Computed values

| Crystal | Symmetry | Method | Remark | Second-order NLO tensor element d22 [pm/V] |
|---|---|---|---|---|
| PdCaSeO6 | P312 | r2SCAN | signs depend on the cell's orientation | 18.4 |